Calculated properties

When Sc2Zr3Co2 in C2/m (at 3 GPa) is calculated with DFT-r2SCAN, the volume is 19 Å³/atom.
We ran DFT-HSE06 on Co2NiPtAl4 intermetallic in Pmm2 and found that its calculated band gap is 0.0 eV.